Calculated properties

1. Hf2Zr4CB5 (P3m1): PBEsol volume per atom 13.9 Å³ per atom
2. YFe2 (P63/mmc), +1.5% biaxial strain in the (0001) plane: PBEsol volume per atom 15.5 Å³ per atom
3. MnFe2Ni9 (P4/mmm), +1.5% biaxial strain in the (110) plane: PBEsol volume per atom 10.9 Å³ per atom
4. YNbCS (R3m), at 3 gigapascals: PBEsol volume per atom 15.1 Å³ per atom